ferroelectric orthorhombic (Pca2_1) Hf0.5Zr0.5O2(111) sandwiched between short-circuited Pt(111) electrodes, 6 cation planes thick, ordered alloy, fcc Pt strained to fit the film, abrupt single-domain model, polarization counted from cubic fluorite, with Ta in place of all the outermost cations and 1/2 O added for each outermost cation at its top interface; LDA on r²SCAN+rVV10 geometries (remark: not checked against measurements; an electrode reconstructed); ΔΦBn (mean of top and bottom interfaces, up minus down polarization): 0.05 eV; ΔE (Pup state minus P_down state): -0.01 J m-2
Au segregated to the coincidence interface between Mo(110) and TiN(001), area per solute 0.84 nm², supercell with 12:10 surface cells, rotation angle 26.2°, in-plane strains in TiN of -1.9% and -4.1%; r2SCAN meta-GGA (remark: not checked against measurements; an idealized interface, with no sites tried inside the TiN); lowest segregation energy, referenced to a substitutional site in bulk Mo (negative values favour segregation): -1.13 eV
Au substituting for Ti in amorphous Ti42Si8N50, site-averaged; RPBE on r²SCAN geometries (remark: not checked against measurements; a learned potential made the glass; some hops don't start from their lowest state; only 1 site gave a value; sites were chosen for an easy hop of the host's atom); attractive interaction energy with a neighbouring Ti vacancy (negative if repulsive): -0.46 eV
In-Ga-O in the amorphous phase (In:Ga at. ratio 1:1), O atom (bonded to 3 In and 1 Ga; to 3 In without the defect; 3.03 Å from the defect) at an O vacancy holding one H (charge +1; as H on metal; the missing O was bonded to 3 In and 1 Ga; nearest metals In at 2.5 Å, In at 2.5 Å, In at 2.7 Å, Ga at 2.7 Å and In at 3.0 Å); r2SCAN meta-GGA (remark: not checked against measurements; a learned potential made the glass; includes a lasting rearrangement of the glass; without the cell's charged background, about 0.2 eV higher per unit of positive charge; with the core hole its sign may differ); O 1s binding energy shift in the initial-state approximation, relative to the O mean in the pristine film: 0.14 eV; initial-state ΔBE(O 1s) vs. the same atom without the defect: 0.68 eV
Ga-Zn-O in the amorphous phase (Ga:Zn at. ratio 2:1), O atom (bonded to 2 Ga and 2 Zn; 3.72 Å from the defect) at an O vacancy holding two H (charge +2; as one H on metal and a hydroxyl; the missing O was bonded to 2 Ga and 1 Zn; nearest metals Zn at 1.7 Å, Ga at 1.8 Å, Ga at 3.1 Å, Ga at 3.3 Å and Ga at 3.3 Å); r2SCAN meta-GGA (remark: such values missed their lab check; a learned potential made the glass; includes a lasting rearrangement of the glass); ¹⁷O quadrupolar coupling constant C_Q: 3.37 MHz; electric-field-gradient (EFG) asymmetry η: 0.75
bare Cu(111), surface Cu atom (bonded to 9 Cu, and to N of the adsorbate; level with the adsorbate-free surface's top heavy atom) beside intact adsorbed Co(CO)3(NO), coverage 1.14 per nm²; r²SCAN ΔSCF on r²SCAN+rVV10 geometries (remark: its lab check passed, but had no case like this); binding energy of the Cu 2p3/2 photoemission line (zero at the Fermi level, calibrated using one measured line): 932.66 eV; ΔBE(Cu 2p3/2) vs. the substrate peak: -0.15 eV; initial-state contribution to the Cu 2p3/2 core-level shift relative to the substrate peak: 0.09 eV; final-state contribution to the Cu 2p3/2 core-level shift relative to the substrate peak: -0.24 eV
reaction Ru(acac)2(CO)2* + H* → Ru(acac)(CO)2* + Hacac* on Al/Ru-terminated RuAl(110), Hacac: acetylacetone (enol), acac: acetylacetonate; rev-vdW-DF2 (remark: the saddle is only one stage's, and another may be higher; DFT didn't follow the whole path); stretched Ru-O bond length in the TS geometry (bond breaking): 2.41 angstrom; d(O–H) at the transition state for the incipient bond: 0.98 angstrom; imaginary frequency of the transition state (magnitude, rigid slab): 61 cm-1; net Bader charge of the adsorbate at the transition state: -1.84 e; zero-point vibrational energy correction to the forward reaction barrier: 0.12 eV
fluorinated α-Al2O3(0001), with 15.3 bridging F per nm², then modified (O replaced by 2 F: 4.4 per nm²), recoil ejection of AlF from the surface, kick along the outward normal to the group AlF as a whole with ligands that it shared with its neighbours, which has 5 Al-F and 1 F-Al bonds to the surface and whose Al lies 1.17 Å below the highest atom, 1.37 nm² cell at 0 K, one trajectory after a recoil of 10.09 eV, the departing fragment being the kicked atoms with any ligands that hung on them, less any that have broken away; r²SCAN molecular dynamics; surface-ward force on the departing fragment at 8.42 fs: 5.96 eV/Å; surface-ward force on the departing fragment at 18.11 fs: 3.94 eV/Å; surface-ward force on the departing fragment at 28.96 fs: 3.47 eV/Å; surface-ward force on the departing fragment at 44.21 fs: 2.17 eV/Å; surface-ward force on the departing fragment at 62.19 fs: 0.95 eV/Å; surface-ward force on the departing fragment at 80.76 fs: 1.62 eV/Å